Calculated properties

ZrCe3O8 (space group C2/m), at p = 10 GPa
functional: SevenNet-l3i5 (machine-learned potential)
minimum optical phonon frequency ω_min at the Γ point (imaginary modes negative): 94.48 1/cm

Pd4PtFe3 (space group P4/mmm)
functional: MACE-MPA-0 (machine-learned potential)
minimum optical phonon frequency ω_min at the Γ point (imaginary modes negative): 81.43 1/cm

NbCu (space group P-6m2)
functional: MACE-MPA-0 (machine-learned potential)
minimum optical phonon frequency ω_min at the Γ point (imaginary modes negative): 75.63 1/cm

InAlAsBi (space group Pmm2)
functional: PET-OMat-S (machine-learned potential)
minimum optical phonon frequency ω_min at the Γ point (imaginary modes negative): 46.49 1/cm

NbTeSe, sheet
functional: MACE-MPA-0 (machine-learned potential)
minimum optical phonon frequency ω_min at the Γ point (imaginary modes negative): 105.9 1/cm

YLaO3 (space group P-3m1)
functional: GGA-PBE
minimum optical phonon frequency ω_min at the Γ point (imaginary modes negative): 65.14 1/cm

Bi2LaO4Cl (space group P4/mmm), +1.5% shear deformation between [110] and [001]
functional: GGA-PBEsol
minimum optical phonon frequency ω_min at the Γ point (imaginary modes negative): 51.10 1/cm

Cd2PtLi (space group Fm-3m)
functional: PET-OMAD-S (machine-learned potential)
minimum optical phonon frequency ω_min at the Γ point (imaginary modes negative): 124.2 1/cm